Relaxed structures from a DFT study of the reaction Si-O + H2S → Si-SH + H-O of one molecule with one Si-O bond in organosilicate glass (SiCOH) with one methyl group to each Si (modelled as Si22C22O33H66)

They can include metastable forms, forms that only their symmetry keeps from distorting, and reference structures, such as a clean host or a free molecule. Many lattices were held, and may come from another functional. Learned potentials proposed many of the starting structures, and made any amorphous part.

A cell of the film after the gas was taken out (22 C, 66 H, 33 O and 22 Si atoms), relaxed in r2SCAN+rVV10:
143
Lattice="11.0894 -0.0019 -0.0105 -0.0254 12.0279 0.3979 -0.02 0.3939 12.4046" pbc="T T T"
C 5.828 2.01 0.137
H 0.972 1.74 0.178
O 1.348 7.082 0.236
C 0.795 2.813 0.297
H 10.838 2.941 0.573
O 5.559 4.807 0.554
O 6.17 7.331 0.911
Si 6.363 8.961 1.037
O 3.48 3.289 1.114
H 6.195 1.834 1.152
O 3.693 6.556 1.211
H 3.981 9.463 1.376
Si 5.239 6.122 1.464
Si 1.933 3.472 1.581
Si 2.112 6.561 1.582
H 8.971 2.47 1.841
H 9.431 4.183 1.819
H 10.069 7.109 1.847
O 1.632 5.043 1.91
O 7.746 9.226 1.874
C 4.901 9.676 1.932
H 4.99 10.763 2.035
H 10.601 12.025 2.048
H 7.75 3.718 2.113
H 0.855 10.885 2.135
H 8.534 6.286 2.152
C 8.792 3.445 2.311
H 0.971 0.392 2.628
C 9.293 6.935 2.598
C 0.279 11.61 2.721
H 2.007 8.704 2.777
H 7.464 12.026 2.814
H 4.792 9.254 2.939
O 1.744 2.662 2.976
C 1.795 7.658 3.022
Si 8.544 8.532 3.11
C 5.5 5.758 3.251
H 6.104 0.536 3.39
H 9.743 6.402 3.438
H 0.767 7.605 3.387
H 4.878 4.902 3.544
H 6.537 5.52 3.506
O 9.714 9.525 3.6
C 6.986 11.954 3.798
H 5.205 6.614 3.869
H 2.459 7.383 3.85
H 6.687 10.909 3.935
Si 9.119 3.347 4.124
Si 10.566 10.788 4.149
O 7.462 8.313 4.316
O 10.71 3.261 4.432
Si 1.19 2.88 4.496
Si 8.157 0.46 4.739
O 8.345 2.067 4.736
H 2.108 5.145 4.805
O 8.533 4.662 4.875
H 3.849 11.871 4.9
H 4.421 1.458 4.97
O 9.591 11.804 4.954
O 0.588 10.228 5.203
O 1.361 1.459 5.266
C 2.169 4.195 5.346
C 4.034 0.509 5.358
H 3.225 3.907 5.399
H 10.373 7.319 5.529
H 0.09 5.752 5.681
Si 7.351 8.155 5.93
C 10.428 6.401 6.123
H 4.913 8.041 6.111
Si 8.804 5.526 6.226
H 5.482 9.724 6.172
Si 2.456 0.781 6.265
H 1.762 7.849 6.272
H 1.826 4.352 6.374
O 7.581 6.601 6.36
H 4.789 12.103 6.388
C 5.693 8.701 6.502
O 8.543 9.061 6.568
O 7.498 12.079 6.575
Si 0.955 10.113 6.784
H 10.78 6.671 7.123
C 1.947 8.583 7.062
H 3.015 8.813 7.072
O 1.819 11.415 7.233
O 2.723 1.771 7.532
O 8.761 4.518 7.499
H 5.633 8.678 7.596
O 10.687 10.104 7.671
H 3.276 6.053 7.852
O 9.018 1.175 8.05
H 4.629 4.923 7.986
H 1.683 8.122 8.018
Si 9.213 9.526 7.963
H 5.873 1.525 8.246
Si 7.792 12.146 8.171
C 4.002 5.621 8.55
C 6.273 0.591 8.657
O 0.4 1.755 8.745
O 8.292 10.665 8.654
H 4.643 6.431 8.912
H 5.473 11.851 8.948
Si 1.978 2.046 8.957
O 9.272 8.265 8.961
Si 8.889 4.59 9.123
Si 9.962 1.694 9.268
O 2.158 3.616 9.338
O 9.949 5.771 9.491
H 6.847 5.876 9.545
H 6.53 4.141 9.627
H 3.333 8.615 9.614
H 6.449 0.738 9.727
O 9.482 3.189 9.681
Si 3.121 4.779 9.931
C 7.253 4.919 9.891
Si 9.981 7.295 10.051
C 2.719 0.934 10.229
O 0.455 7.742 10.179
H 3.797 1.109 10.297
H 2.54 11.919 10.327
C 9.824 0.572 10.726
C 3.128 8.552 10.687
O 2.208 5.835 10.769
H 10.111 11.584 10.861
O 4.158 4.08 10.974
H 7.318 4.959 10.983
H 2.877 9.558 11.04
H 8.795 0.518 11.097
Si 1.763 7.374 11.066
H 2.288 1.074 11.224
H 4.045 8.235 11.196
H 7.359 9.725 11.191
H 5.617 10.055 11.183
H 10.453 0.921 11.551
H 8.04 7.261 11.562
H 0.917 3.694 11.732
C 9.12 7.402 11.661
C 6.533 10.137 11.778
H 6.676 2.541 11.887
H 6.733 11.206 11.921
H 5.271 1.505 12.218
H 9.292 8.364 12.154
H 9.495 6.617 12.324
Si 4.706 3.877 12.489

A cell of the film with the gas or its products, at a minimum along the reaction's path (22 C, 68 H, 33 O, 1 S and 22 Si atoms), relaxed in r2SCAN+rVV10:
146
Lattice="11.9226 0.101 -0.072 0.0994 11.7058 -0.0318 -0.0716 -0.0326 11.9666" pbc="T T T"
O 4.56 4.747 -0.024
O 2.174 3.65 0.092
O 6.077 0.176 0.348
O 0.754 1.423 0.282
Si 4.503 0.587 0.445
O 4.377 2.193 0.444
Si 3.665 3.629 0.746
Si 10.01 10.589 0.772
O 10.491 0.362 1.12
O 6.956 4.638 1.098
H 2.993 8.779 1.107
O 8.4 10.62 1.062
H 4.556 7.951 1.2
H 8.298 2.072 1.38
H 3.06 7.03 1.376
Si 11.719 1.345 1.514
H 8.035 7.482 1.537
H 11.906 9.234 1.503
C 3.543 7.982 1.62
Si 7.23 11.627 1.555
H 0.235 5.523 1.659
H 10.402 8.327 1.691
C 10.854 9.316 1.802
O 4.023 11.706 1.813
O 11.087 2.799 1.854
C 7.788 1.531 2.183
O 9.275 4.625 2.316
Si 7.757 5.187 2.391
H 6.975 2.171 2.543
C 7.75 7.027 2.489
C 3.629 3.958 2.555
C 0.049 5.284 2.713
O 6.35 10.902 2.745
H 1.324 11.322 2.728
Si 10.71 4.055 2.801
H 3.254 4.962 2.774
H 6.754 7.393 2.753
H 10.817 9.591 2.862
C 0.735 0.563 3.013
H 8.511 1.405 2.996
H 4.647 3.903 2.958
H 3.005 3.234 3.09
H 11.638 6.299 3.142
H 0.998 4.977 3.161
Si 4.788 11.197 3.171
H 1.516 1.257 3.341
H 8.45 7.372 3.259
Si 3.597 8.314 3.436
O 7.013 4.524 3.689
O 4.069 9.863 3.699
H 1.177 8.638 3.845
H 0.06 0.391 3.858
O 4.735 7.349 4.117
H 5.091 1.707 4.194
O 10.629 3.504 4.336
C 1.992 8.083 4.324
H 1.715 7.025 4.353
C 4.626 0.772 4.522
H 8.6 9.524 4.522
H 8.017 11.355 4.566
H 3.592 0.994 4.809
S 9.028 10.654 5.106
H 11.471 7.576 5.179
Si 7.148 4.815 5.288
H 5.152 0.428 5.419
H 9.721 7.311 5.413
H 2.07 8.432 5.362
O 6.694 6.348 5.573
Si 5.312 7.2 5.633
O 8.716 4.73 5.68
H 6.175 9.491 5.678
Si 10.07 3.845 5.826
C 10.666 7.545 5.918
H 5.103 3.619 5.951
H 0.118 11.354 6.023
H 6.532 2.581 6.124
H 9.053 1.645 6.214
C 6.156 3.602 6.248
H 1.875 11.246 6.176
H 10.581 8.537 6.372
C 5.646 8.848 6.39
O 4.205 6.334 6.463
O 11.135 4.793 6.615
H 4.712 9.35 6.667
C 0.96 11.559 6.691
C 9.732 2.302 6.768
H 0.914 0.936 6.88
H 10.636 1.73 6.993
Si 10.96 6.293 7.236
H 6.213 3.854 7.312
H 6.279 8.752 7.277
H 3.703 1.192 7.587
H 9.248 2.552 7.719
H 2.194 4.361 7.84
Si 3.862 6.149 8.043
O 0.924 9.043 7.959
H 3.812 3.687 8.111
H 8.224 11.265 8.106
O 0.389 6.483 8.168
H 4.779 11.559 8.184
O 9.69 6.281 8.263
Si 0.777 10.629 8.27
C 3.135 4.5 8.383
C 4.16 0.778 8.491
O 2.856 7.343 8.486
H 4.916 1.491 8.84
Si 1.299 7.687 8.778
O 5.25 6.351 8.868
O 11.247 11.014 8.877
O 9.866 8.779 9.032
O 7.553 7.551 9.197
C 8.429 11.277 9.181
O 1.953 11.018 9.324
Si 9.154 7.348 9.366
H 5.148 9.487 9.389
H 8.437 0.615 9.53
H 6.03 3.7 9.53
H 2.923 4.406 9.454
Si 9.949 10.317 9.57
H 7.562 10.859 9.704
Si 2.897 0.47 9.797
H 11.074 2.864 9.788
H 0.096 4.26 9.796
Si 6.107 7.282 9.888
O 2.079 1.845 10.087
H 7.701 3.889 10.087
C 5.277 8.869 10.283
C 11.678 3.557 10.386
C 6.677 3.668 10.411
C 1.089 7.901 10.595
H 4.284 8.698 10.708
H 6.657 2.651 10.818
H 0.09 8.242 10.875
H 1.804 8.656 10.941
H 5.859 9.448 11.009
C 9.575 6.751 11.059
H 1.304 6.966 11.127
O 3.714 11.652 11.135
Si 1.165 2.565 11.226
H 11.031 3.992 11.154
O 6.35 6.418 11.248
H 10.653 6.598 11.163
O 10.178 10.221 11.176
H 9.078 5.801 11.279
Si 6.091 4.872 11.68
H 9.258 7.475 11.814

A cell of the film with the gas or its products, at a minimum along the reaction's path (22 C, 68 H, 33 O, 1 S and 22 Si atoms), relaxed in r2SCAN+rVV10:
146
Lattice="11.9226 0.101 -0.072 0.0994 11.7058 -0.0318 -0.0716 -0.0326 11.9666" pbc="T T T"
O 2.011 3.609 0.091
O 4.384 4.747 0.076
H 9.71 7.226 0.077
O 0.644 1.338 0.164
Si 4.707 0.714 0.385
H 9.686 2.154 0.474
Si 7.616 0.897 0.647
O 8.463 11.155 0.645
O 4.176 2.205 0.7
Si 3.451 3.658 0.847
Si 10.013 10.667 0.811
O 6.741 4.295 1.183
O 10.784 0.151 1.516
H 2.942 9.209 1.506
H 11.556 5.681 1.557
H 8.075 6.932 1.555
H 3.37 7.487 1.556
Si 0.05 1.148 1.666
H 4.628 8.721 1.682
H 11.119 8.684 1.724
H 9.356 8.491 1.774
O 4.915 11.626 1.775
C 10.17 9.202 1.907
O 11.322 2.671 2.035
C 3.602 8.473 1.977
O 7.107 1.203 2.187
O 9.067 3.992 2.396
Si 7.618 4.726 2.485
C 7.751 6.559 2.529
H 1.844 11.318 2.535
C 3.278 4.167 2.606
H 2.868 5.182 2.65
C 11.508 5.43 2.622
H 6.767 6.991 2.738
C 1.356 0.6 2.836
H 2.211 1.285 2.835
Si 5.941 0.325 2.938
Si 10.612 3.846 2.889
H 10.155 9.518 2.955
H 4.264 4.203 3.082
H 0.609 5.249 3.068
H 11.02 6.261 3.143
H 2.627 3.514 3.194
H 8.439 6.917 3.301
S 6.856 10.142 3.52
O 6.85 4.193 3.831
Si 3.436 8.474 3.823
H 0.977 0.541 3.861
H 0.982 8.62 3.978
H 5.037 2.285 4.064
H 1.525 6.947 4.193
C 5.19 1.238 4.341
O 4.59 7.443 4.385
C 1.759 7.989 4.426
H 7.679 10.709 4.421
O 10.672 3.393 4.455
O 3.699 9.961 4.494
H 4.638 10.209 4.495
H 4.227 0.785 4.599
H 5.829 1.214 5.227
H 11.275 7.523 5.245
Si 7.104 4.693 5.37
O 6.654 6.247 5.5
H 1.704 8.116 5.514
O 8.704 4.671 5.644
H 9.552 7.35 5.663
Si 5.318 7.125 5.8
Si 10.052 3.799 5.901
C 10.555 7.537 6.066
H 6.223 9.4 6.082
H 0.263 11.306 6.093
H 9.051 1.597 6.34
H 5.173 3.507 6.348
H 2.017 11.176 6.271
H 10.57 8.537 6.512
C 6.232 3.629 6.587
H 6.69 2.64 6.673
O 11.087 4.778 6.688
O 4.302 6.191 6.672
C 5.768 8.652 6.736
C 1.098 11.495 6.778
C 9.702 2.285 6.891
H 1.054 0.871 6.98
H 10.616 1.74 7.146
H 4.871 9.096 7.183
Si 10.921 6.262 7.345
H 6.483 8.415 7.529
H 6.307 4.113 7.566
H 3.782 1 7.668
H 9.2 2.555 7.827
H 2.252 4.358 8.085
O 0.984 8.968 8.058
O 0.376 6.436 8.247
H 8.22 10.695 8.218
Si 3.931 6.099 8.251
Si 0.857 10.557 8.343
H 4.844 11.389 8.328
H 3.833 3.615 8.356
O 9.675 6.209 8.406
C 4.231 0.622 8.594
C 3.198 4.461 8.63
O 2.871 7.271 8.602
H 4.99 1.344 8.918
Si 1.313 7.607 8.884
O 11.286 10.93 8.862
O 5.287 6.412 9.099
C 8.484 11.01 9.235
H 8.436 0.397 9.269
O 10.015 8.632 9.327
H 11.177 2.713 9.514
O 7.644 7.488 9.543
O 1.984 10.936 9.461
H 5.62 3.931 9.561
H 0.125 4.153 9.641
Si 9.243 7.22 9.605
H 2.98 4.383 9.7
H 5.35 9.529 9.749
Si 10.085 10.221 9.698
Si 2.946 0.388 9.895
H 7.346 3.988 9.925
H 7.671 10.704 9.899
O 2.151 1.792 10.103
C 11.679 3.423 10.179
Si 6.163 7.255 10.18
C 6.362 3.733 10.335
H 6.346 2.666 10.558
C 5.405 8.866 10.618
C 1.125 7.775 10.71
H 8.912 1.805 10.85
H 10.931 3.812 10.877
H 0.131 8.094 11.029
H 4.39 8.736 11.004
H 1.845 8.519 11.07
Si 1.117 2.488 11.153
H 10.793 6.177 11.174
C 9.744 6.485 11.219
H 1.362 6.821 11.2
O 10.471 10.322 11.275
O 3.74 11.657 11.285
H 5.995 9.375 11.39
H 9.143 5.6 11.455
O 6.326 6.324 11.514
O 6.152 0.726 11.74
Si 5.923 4.771 11.795
C 8.682 2.099 11.88
H 8.282 3.107 11.877

A cell of the film after the reaction (22 C, 68 H, 33 O, 1 S and 22 Si atoms), relaxed in r2SCAN+rVV10:
146
Lattice="11.9226 0.101 -0.072 0.0994 11.7058 -0.0318 -0.0716 -0.0326 11.9666" pbc="T T T"
H 8.375 3.15 -0.014
O 2.011 3.613 0.102
O 4.373 4.77 0.105
H 9.717 7.241 0.068
O 0.655 1.337 0.18
H 9.723 2.09 0.348
Si 4.71 0.721 0.395
Si 7.612 0.907 0.644
O 4.188 2.218 0.691
O 8.444 11.152 0.686
Si 10.008 10.68 0.824
Si 3.45 3.662 0.861
O 6.74 4.334 1.193
O 10.773 0.171 1.517
H 11.519 5.699 1.485
H 3.43 7.345 1.536
H 2.806 9.007 1.482
H 8.059 6.969 1.567
H 4.539 8.719 1.633
Si 0.039 1.168 1.677
H 9.448 8.448 1.751
H 11.186 8.767 1.77
O 4.932 11.65 1.793
C 3.554 8.355 1.946
C 10.199 9.219 1.92
O 11.304 2.697 2.011
O 7.1 1.244 2.174
O 9.059 4.027 2.409
H 7.078 9.701 2.432
Si 7.611 4.762 2.499
C 7.741 6.598 2.544
C 3.284 4.138 2.629
C 11.501 5.466 2.555
H 1.781 11.326 2.63
H 2.873 5.151 2.699
H 6.751 7.018 2.76
C 1.322 0.632 2.878
H 2.196 1.289 2.852
Si 10.615 3.884 2.867
Si 5.969 0.347 2.953
H 0.613 5.298 2.973
H 10.12 9.528 2.968
H 4.274 4.163 3.097
H 11.022 6.303 3.075
H 2.637 3.472 3.209
H 8.43 6.957 3.315
S 6.946 10.242 3.656
O 6.838 4.231 3.842
Si 3.428 8.387 3.795
H 0.931 0.636 3.901
H 0.967 8.369 3.942
H 5.118 2.279 4.162
H 4.572 10.202 4.273
C 5.219 1.213 4.384
O 10.711 3.451 4.436
H 1.633 6.783 4.372
O 4.631 7.417 4.363
O 3.656 9.907 4.399
C 1.787 7.862 4.464
H 4.229 0.794 4.596
H 11.262 7.484 5.225
H 5.834 1.112 5.282
Si 7.112 4.706 5.387
O 6.674 6.261 5.547
H 1.718 8.122 5.527
O 8.714 4.669 5.636
H 9.542 7.358 5.669
Si 5.326 7.133 5.803
Si 10.069 3.805 5.887
C 10.553 7.529 6.055
H 6.234 9.407 6.087
H 0.263 11.336 6.113
H 9.104 1.571 6.255
H 2.015 11.182 6.284
H 5.179 3.523 6.354
H 10.594 8.537 6.481
C 6.24 3.628 6.592
H 6.688 2.632 6.652
O 11.082 4.776 6.711
O 4.293 6.206 6.666
C 5.734 8.677 6.727
C 9.724 2.264 6.834
C 1.102 11.509 6.796
H 1.073 0.883 7.006
H 10.643 1.737 7.108
H 4.817 9.135 7.115
Si 10.911 6.267 7.348
H 6.325 4.091 7.58
H 6.404 8.453 7.562
H 3.791 0.972 7.681
H 9.192 2.509 7.761
H 2.246 4.361 8.07
O 0.977 8.976 8.062
Si 3.922 6.105 8.244
H 8.222 10.723 8.206
O 0.36 6.445 8.259
H 3.826 3.62 8.35
O 9.654 6.227 8.4
Si 0.856 10.565 8.356
H 4.858 11.377 8.362
C 4.238 0.61 8.614
C 3.189 4.465 8.62
O 2.86 7.273 8.606
H 4.991 1.339 8.932
Si 1.303 7.614 8.888
O 11.287 10.941 8.879
O 5.279 6.412 9.093
C 8.48 11.031 9.226
H 8.436 0.417 9.266
O 10.003 8.648 9.328
H 11.169 2.692 9.539
O 7.628 7.51 9.544
O 1.985 10.934 9.477
H 5.6 3.937 9.581
H 0.128 4.128 9.629
Si 9.227 7.237 9.599
H 2.966 4.389 9.688
H 5.3 9.522 9.714
Si 10.074 10.236 9.699
Si 2.949 0.383 9.914
H 7.327 3.994 9.944
H 7.66 10.725 9.883
O 2.158 1.791 10.117
C 11.681 3.413 10.187
Si 6.146 7.267 10.171
C 6.342 3.747 10.356
H 6.323 2.682 10.589
C 5.367 8.874 10.593
C 1.115 7.789 10.714
H 8.785 1.875 10.785
H 10.941 3.822 10.882
H 0.119 8.107 11.03
H 4.355 8.734 10.984
H 1.833 8.537 11.069
Si 1.122 2.487 11.165
H 10.776 6.176 11.153
C 9.732 6.497 11.21
H 1.354 6.839 11.21
O 10.442 10.337 11.281
O 3.738 11.654 11.307
H 5.951 9.407 11.353
H 9.121 5.62 11.454
O 6.308 6.349 11.515
O 6.151 0.721 11.736
C 8.669 2.1 11.85
Si 5.91 4.796 11.808

A cell of the film after the gas was taken out (22 C, 66 H, 33 O and 22 Si atoms), relaxed in r2SCAN+rVV10:
143
Lattice="11.9226 0.101 -0.072 0.0994 11.7058 -0.0318 -0.0716 -0.0326 11.9666" pbc="T T T"
O 2.175 3.649 0.095
O 0.733 1.429 0.238
O 6.117 0.222 0.385
Si 4.532 0.596 0.461
O 4.374 2.199 0.477
Si 3.669 3.642 0.746
Si 10.031 10.594 0.82
O 6.966 4.61 1.072
H 2.945 8.779 1.119
O 8.419 10.637 1.079
O 10.525 0.358 1.19
H 4.546 8.025 1.188
H 3.098 7.031 1.365
Si 11.738 1.386 1.502
H 8.358 2.058 1.54
H 8.011 7.483 1.486
H 0.225 5.57 1.594
C 3.537 8.002 1.617
H 11.898 9.243 1.641
Si 7.246 11.625 1.603
H 10.391 8.323 1.723
O 11.084 2.839 1.805
O 4.034 11.683 1.805
C 10.829 9.313 1.877
C 7.813 1.497 2.304
O 9.283 4.666 2.296
Si 7.752 5.197 2.36
C 7.7 7.035 2.433
C 3.641 4.009 2.548
C 0.063 5.322 2.649
H 6.684 7.377 2.647
H 7.002 2.138 2.665
O 6.346 10.864 2.748
Si 10.724 4.097 2.759
H 3.273 5.02 2.751
H 1.341 11.408 2.787
H 4.662 3.956 2.944
H 10.729 9.56 2.94
C 0.81 0.691 3.005
H 8.502 1.321 3.138
H 3.018 3.301 3.103
H 1.022 5.005 3.07
H 11.67 6.334 3.096
H 1.64 1.374 3.212
H 8.35 7.421 3.226
Si 4.791 11.182 3.174
Si 3.597 8.312 3.437
O 7.021 4.527 3.661
O 4.051 9.863 3.716
H 1.172 8.583 3.843
H 0.187 0.64 3.904
O 4.745 7.347 4.099
H 5.079 1.71 4.169
O 10.672 3.55 4.297
C 1.999 8.058 4.332
H 1.749 6.994 4.384
C 4.617 0.776 4.505
H 3.578 0.992 4.777
H 11.497 7.592 5.17
Si 7.163 4.808 5.26
H 5.137 0.449 5.412
H 9.747 7.333 5.38
H 2.07 8.43 5.362
O 8.732 4.729 5.648
O 6.704 6.335 5.558
Si 5.334 7.203 5.611
H 6.292 9.443 5.626
Si 10.097 3.862 5.788
H 5.124 3.603 5.932
C 10.683 7.566 5.899
H 9.188 1.599 6.102
H 6.557 2.566 6.075
H 0.121 11.366 6.062
C 6.181 3.584 6.217
H 1.879 11.237 6.183
H 10.593 8.563 6.341
C 5.708 8.854 6.343
O 4.216 6.36 6.45
O 11.142 4.814 6.599
H 4.793 9.411 6.573
C 9.786 2.295 6.701
C 0.977 11.561 6.715
H 0.948 0.938 6.903
H 10.709 1.783 6.985
Si 10.97 6.314 7.22
H 6.25 3.824 7.284
H 6.305 8.75 7.255
H 3.74 1.182 7.575
H 9.229 2.51 7.62
H 2.232 4.357 7.836
Si 3.891 6.152 8.031
O 0.96 9.045 7.976
H 3.856 3.686 8.079
O 9.699 6.308 8.246
O 0.4 6.492 8.157
H 8.28 11.302 8.165
H 4.825 11.561 8.181
Si 0.817 10.629 8.296
C 3.18 4.496 8.366
C 4.204 0.779 8.481
O 2.875 7.329 8.496
H 4.957 1.499 8.82
O 5.287 6.362 8.84
Si 1.319 7.678 8.783
O 11.298 11.012 8.927
O 9.904 8.787 9.075
O 7.579 7.579 9.212
C 8.484 11.289 9.241
O 2.007 11.017 9.332
H 2.984 4.396 9.439
Si 9.178 7.354 9.375
H 5.151 9.479 9.389
H 6.025 3.681 9.506
H 8.488 0.621 9.61
Si 10.001 10.319 9.624
H 11.135 2.871 9.706
H 0.162 4.264 9.735
H 7.613 10.86 9.75
Si 2.95 0.474 9.797
Si 6.128 7.284 9.882
O 2.129 1.848 10.086
H 7.699 3.877 10.055
C 11.724 3.564 10.318
C 5.282 8.861 10.283
C 6.677 3.653 10.384
C 1.112 7.878 10.602
H 4.287 8.68 10.701
H 6.664 2.638 10.795
H 0.114 8.217 10.89
H 1.829 8.631 10.95
H 5.854 9.444 11.014
H 11.057 4.003 11.067
H 10.68 6.545 11.139
C 9.604 6.722 11.053
H 1.331 6.941 11.127
O 3.776 11.662 11.129
Si 1.186 2.57 11.2
O 6.367 6.402 11.231
O 10.234 10.222 11.23
H 9.091 5.779 11.267
Si 6.098 4.856 11.657
H 9.314 7.441 11.823
O 4.494 4.71 11.918
